DFT results

Formula & Symmetry & Case & Functional & Remark & Result \\
\hline
silicon & - & Ga$_{\mathrm{Si}}$-C$_{\mathrm{i}}$ associate, charge 0, spin 1/2, about C2v symmetry, nucleus: Si with 4 Si at 2.34 to 2.36 Å, 5.25 Å from the atom with the most spin, mean of 4 alike & DD-PBE0 on HSE06 geometries & - & Voronoi spin population of the atom 0.013 electrons \\
amorphous indium zinc oxide with an atomic In:Zn ratio of 1:1 & - & O atom (bonded to 2 In and 1 Zn; to 3 In and 1 Zn without the defect; 3.74 Å from the defect) at interstitial H (charge -1; as a hydroxyl; nearest metals Zn at 2.3 Å, In at 2.5 Å, In at 2.6 Å, In at 2.8 Å and In at 2.8 Å) & LAK on r²SCAN geometries & such values missed their lab check; a learned potential made the glass; metals trap two of the electrons, and in HSE06 such forms are almost never as stable as charge +1; includes a lasting rearrangement of the glass & ¹⁷O C_Q 1.70 MHz \\
substitutional Br on the N site (Br_N) in freestanding monolayer h-BN & - & - & rev-vdW-DF2 & not checked against measurements & formation energy when neutral (from solid Br and N2 gas) 5.25 eV \\
the coincidence interface of Mo(110) with bcc Ta(110) & - & matched at 9:8 surface cells, rotated by 19.5°, Ta strained by 1.1% and 1.1% & GGA-PBEsol & the same calculation in r2SCAN missed its lab check; an idealized interface; a lower structure may exist; an atom of the conductor has entered the other material & interfacial work of adhesion 5.13 J m-2; W$_{sep}$ (each side retains its interfacial atoms) 5.44 J m-2 \\
amorphous In-Ga-Zn oxide (In:Ga:Zn = 1:3:2) & - & Ga atom (bonded to 5 O; 3.39 Å from the defect) (the lower in shift of 2 such) at interstitial H (charge +1; as a hydroxyl; nearest metals Ga at 2.5 Å, Zn at 2.7 Å, In at 2.8 Å, Ga at 3.4 Å and Ga at 3.4 Å) & r²SCAN & not checked against measurements; a learned potential made the glass; without the cell's charged background, about 0.2 eV higher per unit of positive charge; with the core hole its sign may differ & initial-state contribution to the Ga 1s binding energy shift from the average over Ga atoms in the defect-free film 0.16 eV; initial-state Ga 1s core-level shift (CLS) from the same atom's binding energy in the pristine structure -0.01 eV \\
chlorine-assisted abstraction SiH$_4$* + Cl* → SiH$_3$* + HCl* on Rh(111) precovered with 6.0 Cl per nm² & - & in-plane cell area 1.01 nm² & harmonic transition-state theory on optB88-vdW//rev-vdW-DF2 & the same calculation in rev-vdW-DF2 missed its lab check on clean surfaces' barriers; a pose with a barely broken bond is lower; an adsorbed state may be short-lived; it may split as it lands & log10(k$_f$/s⁻¹) at 200 °C, per site at unit coverages 6.6; log10(k$_f$/s⁻¹) at 300 °C, per site at unit coverages 7.9; log10(k$_f$/s⁻¹) at 400 °C, per site at unit coverages 8.7 \\
gas-phase ion-pair formation e⁻ + SH(NEt2) → S(NEt2)⁺ + H⁻ + e⁻ & - & - & B2GP-PLYP-D3(BJ)//ωB97X-D3(BJ) & not checked against measurements & thermodynamic threshold (T = 0 K) 9.69 eV \\
gas-phase ion-pair formation e⁻ + Ta(OEt) → Ta⁺ + OEt⁻ + e⁻ & - & - & ωB97M-V//ωB97X-D3(BJ) & not checked against measurements; an atom's spin-orbit lowering may be too small & thermodynamic threshold (T = 0 K) 10.38 eV \\
tetragonal hafnium silicate & I4$_1$/amd & F$_{\mathrm{O}}$, q = +1 & r²SCAN & such values missed their lab check, which had only other elements; the frozen core may make Hf's shifts 10 to 20% too large & Hf 4f binding energy shift relative to defect-free bulk in the initial-state approximation (single atom 2.3 Å from the defect centre) 0.58 eV; Hf 4f binding energy shift relative to defect-free bulk in the initial-state approximation (single atom 2.5 Å from the defect centre) 0.51 eV \\
a shorted capacitor of wurtzite AlN (0001) between MoSi2(110) electrodes & - & 8 cation planes thick, tetragonal MoSi2 strained to fit the film, abrupt single-domain model, planes counted from the interface that the polarization points away from & r²SCAN+rVV10 & not checked against measurements; an electrode reconstructed & plane-resolved DOS at E = E$_F$ in cation plane no. 1 0.0039 per eV per cation; plane-resolved DOS at E = E$_F$ in cation plane no. 2 0.00032 per eV per cation; plane-resolved DOS at E = E$_F$ in cation plane no. 3 4.2e-05 per eV per cation; plane-resolved DOS at E = E$_F$ in cation plane no. 4 1e-05 per eV per cation; plane-resolved DOS at E = E$_F$ in cation plane no. 5 4.3e-05 per eV per cation; plane-resolved DOS at E = E$_F$ in cation plane no. 6 0.00060 per eV per cation \\
SiI$_3$CH$_2$CHCH$_2$* → CH$_2$CHCH$_2$* + SiI$_3$* on Ni-terminated δ-Ni$_2$Si(100) (lattice parameters b < a < c) & - & - & RPBE//rev-vdW-DF2 & not checked against measurements & reaction energy E$_{rxn}$, non-interacting separate adsorbates -1.14 eV \\
the aqueous cleavage of the Ge-O bond of Ge(OH)3-OGe(OH)3 (a cluster model of GeO2) by HF2⁻ with NH4⁺ & - & 3 further explicit waters, etchant at 1 mol/L, its parts already together, associative path & LC-ωPBE-D3(BJ)/SMD//B3LYP-D4 & this method missed its lab check & largest free energy barrier at 25 °C measured from the reactants or any preceding minimum 27.1 kJ/mol; decadic logarithm of the Eyring–Polanyi rate per bond in s⁻¹ at 25 °C with the pre-formed etchant complex at 1 mol dm⁻³ 8.0 \\